Calculated properties

With PBEsol, we obtain for the BeCdSSe (11-20) surface (R3m) (5.8-Å-thick slab) an electron affinity χ of 3.80 eV.

With PBEsol, we obtain for the LaCN2Cl (010) surface (P21/m) (8.0-Å-thick slab) an electron affinity χ of 2.34 eV.